Within r2SCAN on HSE06 geometries, Ca on Ga's site next to Fe on Ga's site in β-Ga2O3 in C2/m (charge +1, spin 3/2, on the Ga site with 6 O at a mean 2.00 Å and the Ga site with 6 O at a mean 2.00 Å, about C1 symmetry) (remark: the ground state is unsure) is found to have a total net spin on calcium atoms of 0.00 electrons, a total net spin on iron atoms of 2.45 electrons, a total net spin on gallium atoms of 0.02 electrons and a total net spin on oxygen atoms of 0.52 electrons.